First-principles data

Calculations on a Sn atom (in C6H18N3Sn; bonded to 3 N) of reacted Sn(NMe2)4 (split into C6H18N3Sn (on In) and C2H6N (on P)) on bare InP(110) (coverage 0.68 per nm²) with HSE06 ΔSCF on r2SCAN+rVV10 geometries (remark: not checked against measurements; other products may be lower) yield a Sn 3d5/2 core-level shift vs. Sn bonded to 4 N in gas-phase tetrakis(dimethylamido)tin of -0.99 eV.
With PBEsol ΔSCF on r2SCAN+rVV10 geometries, we obtain for a Sn atom (bonded to 4 Cl, and to 2 O of the surface) of intact adsorbed SnCl4 on amorphous HfO₂ with 6.7 OH groups/nm² (at a coverage of 0.84/nm²) (remark: not checked against measurements; one small patch, and a learned potential made the glass) a shift in Sn 3d5/2 core ionisation energy relative to tin attached to 4 Cl in SnCl₄ gas of -3.05 eV.